Calculated properties

Formula & System & Theory & Remark & Result \\
\hline
bare Cu(111) & reaction Ru(dmpd)2 → C14H21Ru* + H* (by C-H scission; Ru(dmpd)2 = bis(2,4-dimethylpentadienyl)ruthenium) at a full inhibitor layer of butanethiol (bound by BuSH → C4H9S* + ½ H2; 6.1 per nm²), less one molecule per cell,, 1.48 nm² cell, gas at 10 Pa & transition-state theory on optB88-vdW//r2SCAN+rVV10 & not checked against measurements; a higher saddle may lie on the way; a product has no bond to the surface, and might desorb; a surface atom is drawn up, over an unknown barrier; an unconfirmed saddle; assumes that the H is carried off; with estimated vibrations & log10 of the net rate per site in s⁻¹ at 150 °C, ignoring competing reactions -31.9; log10 of the net rate per site in s⁻¹ at 250 °C, ignoring competing reactions -26.0; log10 of the net rate per site in s⁻¹ at 350 °C, ignoring competing reactions -21.9 \\
clean Ru(0001) surface & reaction Ru(tmm)(CO)3 → Ru(tmm)(CO)2* + CO* (Ru(tmm)(CO)3 = tricarbonyl(trimethylenemethane)ruthenium) at a full inhibitor layer of 1,3-diisopropylimidazol-2-ylidene (bound by IiPr → C9H15N2* + ½ H2; 1.9 per nm²), 1.57 nm² slab cell, gas phase at 10 Pa & transition-state theory on rev-vdW-DF2//r2SCAN+rVV10 & not checked against measurements; a higher saddle may lie on the way; a spectator ligand has slipped on or left its metal; from a constrained structure, not a true saddle; the inhibitors move aside, over an unknown barrier; the product can fall back, so it assumes a further step that takes 1 s; with estimated vibrations & log10 of the net rate per site in s⁻¹ at 150 °C, ignoring competing reactions -18.8; log10 of the net rate per site in s⁻¹ at 250 °C, ignoring competing reactions -16.3; log10 of the net rate per site in s⁻¹ at 350 °C, ignoring competing reactions -15.9 \\
bare W(110) & reaction Mo(CO)6 → Mo(CO)5* + CO* at a full inhibitor layer of trimethoxy(phenyl)silane (bound by SiPh(OMe)3 → SiC9H13O3* + ½ H2; 1.3 per nm²), less one molecule per cell,, 1.48 nm² cell, gas at 10 Pa & transition-state theory on rev-vdW-DF2//r2SCAN+rVV10 & not checked against measurements; an upper limit; with estimated vibrations & log10 of the net rate per site in s⁻¹ at 150 °C, ignoring competing reactions 4.2; log10 of the net rate per site in s⁻¹ at 250 °C, ignoring competing reactions 4.2; log10 of the net rate per site in s⁻¹ at 350 °C, ignoring competing reactions 4.1 \\
amorphous HfO$_{2}$ film surface with an areal OH density of 6.7/nm² & reaction O-H* + Y(MeCp)3 → O-Y(MeCp)2* + MeCpH (Y(MeCp)3 = tris(methylcyclopentadienyl)yttrium) at a full inhibitor layer of (dimethylamino)trimethylsilane (bound by SiMe3(NMe2) + H* → SiC3H9* + C2H7N; 2.5 per nm²), less one molecule per cell,, 1.19 nm² slab cell, gas phase at 10 Pa & transition-state theory on HSE06-D3(BJ)//r2SCAN+rVV10 & not checked against measurements; one patch of a glass that a learned potential made; with estimated vibrations & log10 of the net rate per site in s⁻¹ at 150 °C, ignoring competing reactions -4.5; log10 of the net rate per site in s⁻¹ at 250 °C, ignoring competing reactions -4.3; log10 of the net rate per site in s⁻¹ at 350 °C, ignoring competing reactions -4.2 \\
clean (100) surface of TiN & reaction Mo(cht)(CO)3 → Mo(cht)(CO)2* + CO* (Mo(cht)(CO)3 = tricarbonyl(cycloheptatriene)molybdenum) at a full inhibitor layer of acetylacetone (enol) (bound by Hacac → C5H7O2* + ½ H2; 3.4 per nm²), 1.78 nm² slab cell, gas phase at 10 Pa & transition-state theory on rev-vdW-DF2//r2SCAN+rVV10 & not checked against measurements; from a constrained structure, not a true saddle; its electronic state is in doubt; the final products' energy is unknown; with estimated vibrations & log10 of the net rate per site in s⁻¹ at 150 °C, ignoring competing reactions -51.7; log10 of the net rate per site in s⁻¹ at 250 °C, ignoring competing reactions -42.4; log10 of the net rate per site in s⁻¹ at 350 °C, ignoring competing reactions -36.1 \\
(101) face of α-cristobalite (SiO$_{2}$) bearing 4.9 OCH$_{3}$ groups per square nanometer & reaction OMe* + RuO4 → RuO4(OMe)* (bound by one of its O in the place of that OMe), 1.63 nm² slab cell, gas phase at 10 Pa & transition-state theory on HSE06-D3(BJ)//r2SCAN+rVV10 & r2SCAN+rVV10 missed its lab check on sticking probabilities; the product can fall back, so it assumes a further step that takes 1 s; with estimated vibrations & log10 of the net rate per site in s⁻¹ at 150 °C, ignoring competing reactions -23.8; log10 of the net rate per site in s⁻¹ at 250 °C, ignoring competing reactions -21.9; log10 of the net rate per site in s⁻¹ at 350 °C, ignoring competing reactions -20.5; log10 of the net rate per site in s⁻¹ at 450 °C, ignoring competing reactions -19.5 \\
β-Si3N4(0001) with 6.0 Si-H and 6.0 NH per nm² & reaction Ru(dmbd)(CO)3 → Ru(dmbd)(CO)2* + CO (Ru(dmbd)(CO)3 = tricarbonyl(2,3-dimethylbutadiene)ruthenium), 1.50 nm² cell, gas at 10 Pa & transition-state theory on optB88-vdW//r2SCAN+rVV10 & r2SCAN+rVV10 missed its lab check on sticking probabilities & log10 of the net rate per site in s⁻¹ at 150 °C, ignoring competing reactions -17.8; log10 of the net rate per site in s⁻¹ at 250 °C, ignoring competing reactions -14.4; log10 of the net rate per site in s⁻¹ at 350 °C, ignoring competing reactions -12.1; log10 of the net rate per site in s⁻¹ at 450 °C, ignoring competing reactions -10.3 \\
amorphous MoO$_{3}$ with 4.1 × 10¹⁴ OH/cm² (model of Mo native oxide) & reaction MoCl5 → MoCl4* + Cl* at a full inhibitor layer of bis(dimethylamino)dimethylsilane (bound by SiMe2(NMe2)2 + H* → SiC4H12N* + C2H7N; 2.0 per nm²), less one molecule per cell,, 1.46 nm² slab cell, gas phase at 10 Pa & transition-state theory on rev-vdW-DF2//r2SCAN+rVV10 & not checked against measurements; a surface atom is drawn up, over an unknown barrier; one patch of a glass that a learned potential made; the product can fall back, so it assumes a further step that takes 1 s; the reference layer relaxed to a lower form; the top may be a constrained point on the way into the layer; with estimated vibrations & log10 of the net rate per site in s⁻¹ at 250 °C, ignoring competing reactions -2.7; log10 of the net rate per site in s⁻¹ at 400 °C, ignoring competing reactions -5.1; log10 of the net rate per site in s⁻¹ at 550 °C, ignoring competing reactions -6.6 \\
clean Mo(110) surface & reaction Mo(CO)6 → Mo(CO)5* + CO* at a full inhibitor layer of 3-hexyne (bound by hexyne → C6H9* + ½ H2; 3.3 per nm²), less one molecule per cell,, 1.54 nm² slab cell, gas phase at 10 Pa & transition-state theory on r2SCAN+rVV10 & not checked against measurements; from a constrained structure, not a true saddle; other bonds change too; the inhibitors move aside, over an unknown barrier; the top may be a constrained point on the way into the layer; with estimated vibrations & log10 of the net rate per site in s⁻¹ at 150 °C, ignoring competing reactions 4.0; log10 of the net rate per site in s⁻¹ at 250 °C, ignoring competing reactions 2.9; log10 of the net rate per site in s⁻¹ at 350 °C, ignoring competing reactions 2.0 \\
amorphous Al2O3 with 7.2 OH per nm² & reaction O-H* + MoCl5 → O-MoCl4* + HCl at a full inhibitor layer of pinacolborane (bound by HBpin + H* → BC6H12O2* + H2; 2.7 per nm²), less one molecule per cell,, 1.11 nm² cell, gas at 10 Pa & transition-state theory on optB88-vdW//r2SCAN+rVV10 & not checked against measurements; one patch of a glass that a learned potential made; the slab has a lower form; with estimated vibrations & log10 of the net rate per site in s⁻¹ at 250 °C, ignoring competing reactions 0.5; log10 of the net rate per site in s⁻¹ at 400 °C, ignoring competing reactions -0.1; log10 of the net rate per site in s⁻¹ at 550 °C, ignoring competing reactions -0.4 \\